Calculated properties

At the r2SCANh level, LiTlSSe (Cc) shows a volume of 25.3 Å³ per atom.